| crystal | symmetry | system | theory | remark | result |
|---|---|---|---|---|---|
| m-ZrO₂ | - | C-on-O substitution (C_O), at the O site with 4 Zr neighbors (average distance 2.21 Å), spin moment 1 μB in the +1 charge state and 0 μB in the 0 charge state, with the +1 charge state in a metastable structure | r²SCAN | one charge is never the lowest (negative U); this method missed its lab check | donor level (+/0) above Ev 2.12 eV; donor level (+/0) below Ec 2.03 eV |
| SiC | P63mc | Cr on Si's site at the C core of the basal 90° Shockley partial, 4H polytype, Burgers vector 1/3⟨1-100⟩, line along ⟨11-20⟩, glide plane (0001), core structure: glide set, with the single-period reconstruction, one defect per 12.3 Å of line | r²SCAN | this method missed its lab check in Si | segregation energy to the dislocation with EF at VBM + 0.51 eV, sign chosen so that positive means attraction 0.99 eV; segregation energy to the dislocation with EF at VBM + 2.07 eV, sign chosen so that positive means attraction 0.99 eV |
| Ti adatom on Rh(110) | - | - | transition-state theory on RPBE with PBEsol's prefactor | the same calculation in r2SCAN+rVV10 missed its lab check on barriers; the adatom is metastable, as it's lower once it enters or rearranges the surface; the prefactor is assumed, and may be tenfold off | single-path rate of place exchange between adatom and surface atom at 25 °C 2e+08 s⁻¹; single-path rate of place exchange between adatom and surface atom at 100 °C 1.2e+09 s⁻¹; single-path rate of place exchange between adatom and surface atom at 250 °C 9.4e+09 s⁻¹; single-path rate of place exchange between adatom and surface atom at 400 °C 2.9e+10 s⁻¹ |
| clean β-Mo₂N (001) surface | - | ordered monolayer of the phosphonic acid C18H39O3P (R-PO(OH)2 → RPO3H* + ½ H2, R = octadecyl), molecules packed at 3.69 per nm², 2 to a cell | r2SCAN+rVV10 on rev-vdW-DF2 geometries | this kind of calculation missed its lab check; r2SCAN+rVV10's magnetism here may be an artefact; such changes were mostly too negative; protons moved, so the layer isn't quite the equation's product | ΔΦ -0.99 eV |
| 2H-AlN | - | S-on-N substitution next to a vacant Al site (S_N–Va_Al), charge 0, spin 1, about Cs symmetry, nucleus: Al with 4 N at 1.87 to 1.89 Å, 1.88 Å from the atom with the most spin, mean of 2 alike | PBEsol on HSE06 geometries | - | e²qQ/h of ²⁷Al 3.14 MHz; Voronoi spin population of the atom 0.002 electrons |
| aqueous conversion of [Y(C4H3O6)(H2O)6] (capped square antiprismatic, singlet, ligand bound by 1 alcohol O and 2 carboxyl O, protonated at alcohol O) to [Y(C4H3O6)(H2O)5] (dodecahedral, singlet, ligand bound by 1 alcohol O and 2 carboxyl O, protonated at alcohol O) | - | balanced by liquid water; ligand, in any protonation state: L-tartrate | LC-ωPBE-D3(BJ)/SMD//B3LYP-D4 with no outer waters | not checked against measurements | standard Gibbs free energy change at 25 °C -15.6 kJ mol⁻¹ |
| cubic ZnTe | F-43m | Sb-on-Zn substitution (Sb_Zn), N↑ − N↓ equivalent to 0 μB at q = +1 and 1 μB at q = 0 | HISS | one vibration describes it poorly; such values missed their lab check | Huang-Rhys parameter for charge state +1, from the relaxed geometry of charge state 0 73; effective phonon energy at charge +1, +1/0 configuration coordinate 10 meV; Huang-Rhys parameter for charge state 0, from the relaxed geometry of charge state +1 110; effective phonon energy at charge 0, +1/0 configuration coordinate 7 meV; emission linewidth at 0 K for electron capture by the +1 charge state 0.20 eV; 0 K emission peak width (FWHM) for capture of a VBM hole by the 0 charge state 0.11 eV |
| amorphous multicomponent oxide with In, Ga and Zn cations in a mole ratio of 1:2:1 | - | O atom (bonded to 3 Ga and 1 Zn; to 2 Ga and 1 Zn without the defect; 2.38 Å from the defect) at interstitial H (charge -1; as H on metal; nearest metals Ga at 1.6 Å, Zn at 2.1 Å, In at 2.8 Å, Zn at 3.0 Å and Zn at 3.2 Å) | HSE06 on r2SCAN geometries | such values missed their lab check; a learned potential made the glass; usually not the lowest form at this charge | ¹⁷O NMR quadrupolar coupling parameter C_Q 2.32 MHz |
| gaseous B(iPr)3 | - | name: triisopropylborane | G0W0@ωB97X-D3(BJ)//ωB97X-D3(BJ) | - | binding energy of occupied level 7, counted from the highest, with levels of like energy grouped 14.0 eV; binding energy of occupied level 8, counted from the highest, with levels of like energy grouped 14.3 eV; binding energy of occupied level 9, counted from the highest, with levels of like energy grouped 14.7 eV; binding energy of occupied level 10, counted from the highest, with levels of like energy grouped 15.7 eV; binding energy of occupied level 11, counted from the highest, with levels of like energy grouped 16.1 eV; binding energy of occupied level 12, counted from the highest, with levels of like energy grouped 19.0 eV |
| GaN(10-10), clean surface | - | band of the rock of CH3 bonded to N (mixed with the antisymmetric deformation of CH3 bonded to N; the highest in wavenumber of 3 such; 4 modes per cell) at the reacting site after the step Hf(NMe2)4 → Hf(NMe2)3* + NMe2*, simulation cell of 1.0 nm² | r2SCAN+rVV10 | the product may have lower forms | intensity-weighted band centre (harmonic) 1261 cm⁻¹; vibrational wavenumber in the harmonic approximation with hydrogen exchanged for deuterium 1184 cm⁻¹ |
| interstitial O near the Si(001)/Si₂N₂O interface | - | 1.8 Å on the Si side of interface 2, coordinated by 2 Si at charge 0 and by 2 Si at charge -2 | HSE | one site in one model | integrated spin density in charge state -1 1 Bohr magnetons; d(O–Si), shortest bond of the O atom, q = -1 1.695 Å; IAO charge of the O atom, charge state -1 -0.93 e; max. Hirshfeld spin per atom (Si, q = -1) 0.18 Bohr magnetons |
| Ge adatom on Pd(100) | - | - | transition-state theory on RPBE with PBEsol's prefactor | the same calculation in r2SCAN+rVV10 missed its lab check on barriers; the program warned about an electronic state; the slab's magnetism may be an artefact; the prefactor is assumed, and may be tenfold off | single-path rate of place exchange between adatom and surface atom at 25 °C 1100 s⁻¹; single-path rate of place exchange between adatom and surface atom at 100 °C 99000 s⁻¹; single-path rate of place exchange between adatom and surface atom at 250 °C 1.6e+07 s⁻¹; single-path rate of place exchange between adatom and surface atom at 400 °C 2.6e+08 s⁻¹ |
| monoclinic Ga₂O₃ | - | Mo-on-Ga substitution (Mo_Ga), at the Ga site with 6 O neighbors (average distance 2.00 Å), spin moment 2 μB in the +1 charge state and 3 μB in the 0 charge state | HSE | such barriers missed their lab check, and real ones can be far lower | Marcus barrier for electron capture in charge state +1 0.00 eV |
| TaB2 | P6/mmm | O migration by the interstitial mechanism, in the fastest direction, within the (001) plane, under 1 bar of O2, as if the solution stayed dilute and no compound formed | RPBE + harmonic transition-state theory on rescaled r2SCAN geometries and vibrations | not checked against measurements; the real crystal is probably full of vacancies, unlike this ideal one; a lower path may have been missed | log₁₀ of the permeability Φ (atoms m⁻¹ s⁻¹) at 100 °C -19.9; log₁₀ of the permeability Φ (atoms m⁻¹ s⁻¹) at 400 °C -3.3; log₁₀ of the permeability Φ (atoms m⁻¹ s⁻¹) at 800 °C 4.4 |
| Mo_Si at the coincidence-site-lattice interface between Si-terminated CoSi₂(111) and bilayer graphene | - | substitution on the most compressed Si site at one solute atom per 1.10 nm², 3:7 surface-cell supercell, twisted 10.9°, graphene strained by 0.1% and 0.1% | r2SCAN+rVV10 | not checked against measurements; an idealized interface, with no sites tried inside the graphene | impurity segregation energy with respect to a substitutional lattice site in bulk CoSi₂ (negative if bound) -0.20 eV |
| gas-phase silylation reaction CoCl₂ + SiHCl₃ → Co(SiCl₃)Cl + HCl | - | - | ωB97M-V//ωB97X-D3(BJ) | - | Eckart tunneling coefficient of the highest-lying transition state at 100 °C 1; Eckart tunneling coefficient of the highest-lying transition state at 200 °C 1; Eckart tunneling coefficient of the highest-lying transition state at 300 °C 1; Eckart tunneling coefficient of the highest-lying transition state at 400 °C 1 |